We ran r2SCAN+D3(BJ) on a free-standing 2D crystal of ZrTeS$_{4}$ [C2/m, No. 12] (5-layer stack) and found that its calculated band gap is 1.13 eV.